Calculated properties

When RbLi2InBr6 in R-3 is calculated with r2SCAN+rVV10, the electron band mass is 0.94 m₀.

When Ca2MgAg in P4/mmm is calculated with r²SCAN, the dip position in the reflection spectrum is 490 nm and the R at the reflectance dip is 53 %.

When Fe3Al2Si in P63/mmc is calculated with r²SCAN, the maximum ρλ over the transport axes is 37.9 ×10⁻¹⁶ Ω m².

We ran r2SCAN+U on Mn2O9Ra3Ru in No. 160 and found that its electron band mass is 41.00 m₀.

When CuGeNiRh in No. 216 is calculated with r²SCAN, the average volume per atom is 12.3 Å³ per atom.

We ran r²SCAN on Ag2IrLa8 in No. 12 and found that its C_abs/V of a small sphere in water (400–700 nm) is 19 μm²/μm³ and its C_abs/V of a small sphere in water (700–1350 nm) is 3.7 μm²/μm³.

We ran r2SCAN+rVV10 on K5CuAs2 in P63/mmc and found that its principal EFG component Vzz at the Cu site is -9.01 ×10²¹ V/m², its (Vxx − Vyy)/Vzz at the Cu site is 0.00, its Cu NQCC (absolute value) is 47.9 MHz, its maximum copper nuclear quadrupole resonance (NQR) frequency is 24.0 MHz, its principal EFG component Vzz at the As site is 0.37 ×10²¹ V/m² and its (Vxx − Vyy)/Vzz at the As site is 0.00.

We ran r²SCAN on BeCrRbS3 in No. 63 and found that its Rb 4p PDOS per atom integrated over occupied states is 6.0, its centre of gravity of the occupied Rb 4p states with respect to the top of the valence band is -10.54 eV, its Cr 3d PDOS per atom integrated over occupied states is 4.7, its centre of gravity of the occupied Cr 3d states with respect to the top of the valence band is -1.81 eV, its S 3p PDOS per atom integrated over occupied states is 4.8 and its centre of gravity of the occupied S 3p states with respect to the top of the valence band is -2.37 eV.

When Ca6PtO8 in Fm-3m is calculated with r2SCAN + spin-orbit coupling, the band gap Eg including spin-orbit coupling (r2SCAN) is 2.11 eV.

When Ga2Ir2Sc in No. 127 is calculated with r²SCAN, the unscreened Drude plasma energy is 5.08 eV, the minimum unscreened plasma energy over polarizations is 4.91 eV, the lowest plasmon energy is 19.49 eV, the plasmonic quality factor −ε1/ε2 at 633 nm is 0.18, the αs (opaque sample) is 42 % and the light transmittance τv of a 10 nm layer is 31 %.

When ClLuS in No. 59 is calculated with r2SCAN+rVV10, the avg. Bader charge (Lu) is 2.05 e, the avg. Bader charge (S) is -1.32 e and the avg. Bader charge (Cl) is -0.73 e.

When Ag6Ba12Ca in No. 204 is calculated with r²SCAN, the (Vxx − Vyy)/Vzz at the Ag site is 0.01.

We ran r²SCAN on HfZr3Sb4 in P3m1 and found that its 450 nm reflectance is 43 %, its 550 nm reflectance is 42 %, its 633 nm reflectance is 45 % and its 650 nm reflectance is 46 %.

We ran r2SCAN+U on Ba5Ti4MoO15 in Cmmm and found that its highest spin moment in any atom-centred sphere is 1.09 μB.

When C16H16N2O4S in No. 4 is calculated with r2SCAN+rVV10, the principal EFG component Vzz at the S site is -18.4 ×10²¹ V/m², the (Vxx − Vyy)/Vzz at the S site is 0.20, the S NQCC (absolute value) is 30.9 MHz and the maximum sulfur nuclear quadrupole resonance (NQR) frequency is 15.5 MHz.

We ran r2SCAN+U on Cr4OF11 in P2 and found that its elastic constant C46 is 4.8 GPa.